| crystal | symmetry | case | theory | Cr acceptor level depth from the VBM or CBM, whichever is closer [eV] |
|---|---|---|---|---|
| Sr3Ge7Si5O27 | P1 | Cr on Ge's site | derived from HSE06, and from the study of a defect (r2SCAN, against HSE06's band edges) | 2.09 |
| Sc2O2S | P63/mmc | Cr on Sc's site | derived from HSE06, and from the study of a defect (r2SCAN, against HSE06's band edges) | 0.86 |